Simulation summary

When Al2LaO6Sc (R32) is calculated with PBE0, the theoretical E_gap is 6.3 eV.

When orthorhombic CuTe is calculated with r²SCAN+D3(BJ), the density of states N(E) averaged over approximately EF ± 0.2 eV is 0.326 states/eV per atom, the Fermi-surface average of vF is 7.641 10⁵ m/s, the Hill-averaged shear modulus GH is 17.21 GPa, the modulus of elasticity (Hill average) is 43.90 GPa and the Hill-averaged Poisson ratio is 0.275.